DFT results

Calculations on the neutral H(i) defect in ZnCd4MgSe6 (space group Pm) (24-atom cell, from the pure elements) with PBE+D3(BJ) (remark: doubtful: it includes the strain energy of another functional's geometry) yield a ΔE_f of 2.1 eV.

With DFT-PBEsol, we obtain for Si substituting for Al (site 1 of 2) in Ta3Mo3Al2C4 (space group P3m1) (16.7% Si) an average DOS within approximately ±0.4 eV of the Fermi level of 0.478 states/eV per atom.

Calculations on the neutral V(Si) defect in wurtzite SiC (36-atom cell, C-rich) with DFT-PBEsol yield a ΔE_f of 7.5 eV.

With DFT-PBEsol, we obtain for Ca4Te3Se (space group Pm-3m) a hole effective mass (harmonic mean over directions) of 0.313 mₑ, a shear modulus (VRH average) of 26.98 GPa, a Young's modulus (Voigt–Reuss–Hill average) of 66.82 GPa, a highest Γ-point phonon frequency of the simulation cell of 192.6 cm^-1, an enthalpy of mixing ΔH_mix from the Fm-3m end members CaSe and CaTe of 31.72 meV atom⁻¹ and a Poisson's ratio (Hill) of 0.239.

Calculations on Mo2WNb2 (space group R-3m) with r2SCAN+rVV10 yield a calculated band gap of 0.0 eV.

With DFT-PBEsol, we obtain for the (10-10) surface of AlVC2 (space group P63mc) (8.6 Å film) a mean nearest-neighbour (NN) spacing of 1.934 Å, a slab thickness d between the centres of the outermost atoms of 7.336 Å and a min. internuclear distance of 1.851 Å.

Calculations on the (100) surface of Co2ZrSi2 (space group I4/mmm) (3.7 Å film) with revPBE yield a work function of 4.5 eV.

With DFT-PBEsol, we obtain for the NbTaP2 (010) surface (space group Pc) (4.7 Å film) a surface energy of 2.3 J/m2.

With PET-OMat-S+D3(BJ) (machine-learned potential), we obtain for the KH2N (100) surface (space group P4_2/ncm) (7.4 Å film) a surface energy of 0.2 J/m2.

With DFT-PBE, we obtain for face-centered cubic La an a-axis lattice constant of 5.293 Å, a density ρ of 6.222 g/cc, a mean nearest-neighbour (NN) spacing of 3.743 Å and an average distance between La and its 12 nearest neighbours of 3.743 Å. Measurements on it find a = 5.304 Å (β, fcc, phase stable above 613 K) and a density of 6.17 g/cm³ (β, 293 K).

With DFT-r2SCAN, we obtain for SiGe7 (space group R3) an average DOS within approximately ±0.4 eV of the Fermi level of 0.134 states/eV per atom and a mixing enthalpy (reference states: Si and Ge, both in space group Ia-3) of 7.259 meV atom⁻¹.

Calculations on a sheet of tolbachite (CuCl2) (4 layers) with PBE+D3(BJ) yield a largest local spin magnetic moment μ_spin of 0.517 μ_B.

With revPBE, we obtain for a neutral N vacancy (next to 3 Ti and 3 Zr) in ZrTi2N3 (space group P-3m1) (24-atom cell) an average DOS within approximately ±0.4 eV of the Fermi level of 0.423 states/eV per atom.

With DFT-PBEsol, we obtain for MoSnO5 (space group Pmc2_1) a K_0 of 20 GPa.

With BLYP, we obtain for the GaInAs2 (11-20) surface (space group P3m1) (6.2 Å film) an electron affinity χ of 4.0 eV.

With SevenNet-l3i5 (machine-learned potential), we obtain for Hf3CN2 (space group Immm) a shear modulus (VRH average) of 134.2 GPa, a Young's modulus (Voigt–Reuss–Hill average) of 339.6 GPa, a Poisson's ratio (Hill) of 0.265, an aggregate compressional wave velocity V_P of 5.614 km/s, a transverse sound velocity v_t of the polycrystalline aggregate of 3.176 km/s and a θ_D from the mean sound velocity of 459.8 K.